Simulation summary

Formula, Case, Functional, Remark, Result
amorphous indium zinc oxide (5:1 In:Zn) with one O replaced by F, "for E_F at the conduction band minimum and ½F₂ and ½O₂ reservoirs, at the oxygen site formerly bound to indium at 2.09, 2.10 and 2.16 Å", HISS, "a learned potential made the glass; not checked against measurements; one site in one model; may include the glass's own relaxation; the ion has left its site, so it's more like an interstitial near a neutral vacancy", formation energy (charge -1) 0.63 eV
a-InGaZnO (In:Ga:Zn = 1:1:4), "O atom (bonded to 1 In and 3 Zn; 2.82 Å from the defect) at an O vacancy holding one H (charge -1; as H on metal; the missing O was bonded to 1 In and 3 Zn; nearest metals Ga at 1.5 Å, In at 1.8 Å, Zn at 2.5 Å, Zn at 2.6 Å and Zn at 3.3 Å)", HSE06 on r2SCAN geometries, "such values missed their lab check; a learned potential made the glass; metals trap two of the electrons, and in HSE06 such forms are almost never as stable as charge +1", quadrupole coupling C_Q of ¹⁷O -2.18 MHz
two-atom system of uncharged V and Rb in free space, "lowest-energy state found, μ > 0 for Rb(δ+) polarity", scalar-relativistic r2SCAN, -, dipole moment (1.2 Å apart) -0.30 D; dipole moment (1.3 Å apart) -0.09 D; dipole moment (1.4 Å apart) 0.29 D; dipole moment (1.5 Å apart) 0.82 D; dipole moment (1.6 Å apart) 1.48 D; dipole moment (1.8 Å apart) 3.09 D
"disordered RuO2 layer on Ru(0001), with 3.8 OH per nm² (a model of ruthenium's native oxide)", "HfCl4 adsorbed on a full inhibitor layer of aniline (bound by aniline + OH* → C6H6N* + H2O; 3.8 per nm²), 1.57 nm² cell", r2SCAN+rVV10, not checked against measurements; one patch of a glass that a learned potential made, molecular adsorption energy (negative if bound) -0.53 eV